Calculated properties

* unsupported 8-cation-layer ZrO₂ (1̄01) slab cleaved from the monoclinic P21/c phase, with 3 NH3 taken up on each face per 35 Å² cell: r2SCAN+rVV10 (remark: not checked against measurements) mean bond length in cation plane 1 from each surface, averaged over both sides 2.162 angstrom, mean bond length in cation plane 2 from each surface, averaged over both sides 2.144 angstrom, mean bond length in cation plane 3 from each surface, averaged over both sides 2.144 angstrom, mean bond length in cation plane 4 from each surface, averaged over both sides 2.143 angstrom
* free-standing α-PbO₂-type (Pbcn) GeO₂(100) slab with 2 cation layers, indexed on a 4.3 × 5.3 × 4.8 Å cell, bare: r2SCAN+rVV10 (remark: not checked against measurements; the film left that phase as it relaxed, and what it became depends on the search) mean bond length in cation plane 1 from each surface, averaged over both sides 1.801 angstrom
* free-standing La₂O₃ (0001) thin film of 4 cation layers (hexagonal, P-3m1), indexed on a 3.9 × 3.9 × 6.1 Å cell, 2×2 cell, with 3 × (O replaced by NH) on each face per 53 Å² cell: r2SCAN+rVV10 (remark: not checked against measurements) mean bond length in cation plane 1 from each surface, averaged over both sides 2.482 angstrom, mean bond length in cation plane 2 from each surface, averaged over both sides 2.444 angstrom